formula; symmetry; functional; mean distance from Pd to its 5 nearest neighbours [Å]; mean distance from Pt to its 5 nearest neighbours [Å]
La6PdPt3Ge4; C2, monoclinic; DFT (r2SCAN); 2.755; 2.748